Task: estimate the PET-OMat-S (machine-learned potential) result for Ru2CuPtO8 (space group Immm) (-1.5% biaxial strain in the (100) plane).
Answer: energy relative to the unstrained cell 4.897 meV/atom and mean in-plane stress, positive in tension -5.001 GPa

Task: estimate the PBEsol result for SnZnCu₂S₄ (space group I4̄, no. 82) (-1.2% equibiaxial strain in (001)).
Answer: energy relative to the unstrained cell 1.537 meV/atom and mean in-plane stress, positive in tension -1.067 GPa

Task: estimate the PET-OMAD-S (machine-learned potential) result for AlAgMg₂Se₄ (space group I4̄2m, no. 121) (+0.8% equibiaxial strain in (001)).
Answer: energy relative to the unstrained cell 0.493 meV/atom and mean in-plane stress, positive in tension 0.383 GPa

Task: estimate the PBEsol result for ordered In₀.₇₅Ga₀.₂₅N (space group I4̄2m, no. 121) (+2% equibiaxial strain in (001)).
Answer: energy relative to the unstrained cell 5.199 meV/atom and mean in-plane stress, positive in tension 2.867 GPa

Task: estimate the r²SCAN result for Rb₂SeBr₄ (space group I4/mmm, no. 139) (-1% equibiaxial strain in (110)).
Answer: energy relative to the unstrained cell 0.480 meV/atom and mean in-plane stress, positive in tension -0.203 GPa

Task: estimate the HSE06 result for SnRu₂Zr (space group Fm3̄m, no. 225) (+1% equibiaxial strain in (001)).
Answer: energy relative to the unstrained cell 4.357 meV/atom and mean in-plane stress, positive in tension 4.197 GPa

Task: estimate the vdW-DF result for MoCs₂O₂S₂ (space group C2/c, no. 15) (-3.6% biaxial strain in (001), no Poisson relaxation).
Answer: energy relative to the unstrained cell 13.64 meV/atom and mean in-plane stress, positive in tension -2.241 GPa

Q: What does r²SCAN give for ordered Al₀.₅In₀.₅O (space group I4mm, no. 107) (+1% [110] uniaxial strain)?
A: The energy relative to the unstrained cell is 1.292 meV/atom and the uniaxial stress, positive in tension is 2.750 GPa.

Task: estimate the r²SCAN result for CdSnSb2 (space group I-42d) (-2.4% biaxial strain in the (100) plane).
Answer: energy relative to the unstrained cell 7.474 meV/atom and mean in-plane stress, positive in tension -1.459 GPa

Task: estimate the MACE-MPA-0 (machine-learned potential) result for CaK₂IBr₃ (space group Cm, no. 8) (+2% [010] uniaxial strain).
Answer: energy relative to the unstrained cell 1.173 meV/atom and uniaxial stress, positive in tension 0.507 GPa

Task: estimate the PBEsol+D3 result for BaSrTe2 (space group R-3m) (+1.5% uniaxial strain along [11-20]).
Answer: energy relative to the unstrained cell 0.992 meV/atom and uniaxial stress, positive in tension 0.569 GPa

Task: estimate the PET-OMat-S (machine-learned potential) result for VK₃O₄ (space group I4̄2m, no. 121) (+1% equibiaxial strain in (001)).
Answer: energy relative to the unstrained cell 0.443 meV/atom and mean in-plane stress, positive in tension 0.333 GPa